Calculated properties

formula	space group	functional	remark	energy of mixing from Pb3Si3N8 and Hf3Si3N8 in the C2 structure [meV/atom]
Hf2PbSi3N8	C2, no. 5	DFT (PBE)	doubtful: it includes the strain energy of another functional's geometry	29.86